Simulation summary

Within r2SCANh, monoclinic Lu$_{2}$MgTaO$_{5}$N (P2$_{1}$, no. 4) is found to have an enthalpy of formation of -3.2 eV atom⁻¹.

WReO6 (Fm-3m) (no spin) was studied in r2SCAN+U, where its enthalpy of formation equals -2.0 eV atom⁻¹.

Within optB86b-vdW, orthorhombic BiAlO$_{3}$ (Pnma, no. 62) is found to have an enthalpy of formation of -2.3 eV atom⁻¹.

Within r2SCAN meta-GGA, tetragonal Ca$_{2}$LuY$_{2}$Co$_{5}$C$_{5}$ (P4$_{2}$/mmc, no. 131) is found to have an enthalpy of formation of -0.2 eV atom⁻¹.

Within r2SCAN meta-GGA, trigonal Hf$_{2}$Cu$_{7}$ (P3m1, no. 156) (NSP calculation) is found to have an enthalpy of formation of -0.1 eV atom⁻¹.

monoclinic FeHfZrS$_{5}$ (C2/m, no. 12) was studied in HSE06+D3, where its enthalpy of formation equals -1.5 eV atom⁻¹.

monoclinic BiFeSiO$_{5}$ (C2/c, no. 15) was studied in HSE06 hybrid DFT, where its enthalpy of formation equals -2.0 eV atom⁻¹.

Within r2SCAN meta-GGA, orthorhombic Zn$_{2}$Ga$_{2}$O$_{5}$ (Pmc2$_{1}$, no. 26) is found to have an enthalpy of formation of -1.9 eV atom⁻¹.

Within r2SCAN+rVV10, Mo3As5 (P-6m2) is found to have an enthalpy of formation of -0.1 eV atom⁻¹.

CuTa$_{2}$B$_{2}$ (C2/m, No. 12) was studied in r2SCAN meta-GGA, where its enthalpy of formation equals -0.7 eV atom⁻¹.

Within r2SCAN meta-GGA, Al2MoO5 (P63/mmc) is found to have an enthalpy of formation of -2.7 eV atom⁻¹.

Within r2SCAN meta-GGA, Sr3Mo2Al3 (P4/nmm) is found to have an enthalpy of formation of 0.0 eV atom⁻¹.